Calculations on a nanosheet of ZnCl2 (zinc(II) chloride) (strained +0.75% along both in-plane axes) with DFT-PBEsol yield an ionisation energy of 7.8 eV.
Calculations on LiNbO3-type zinc tin trioxide in R3c (+1.5% biaxial strain in (11-20), no Poisson relaxation) with DFT-PBEsol yield a harmonic mean of the directional hole effective masses of 2.266 mₑ, a ΔE vs. the undeformed cell of 5.656 meV per atom and a direction-averaged in-plane stress σ_ip (positive for tension) of 5.603 GPa.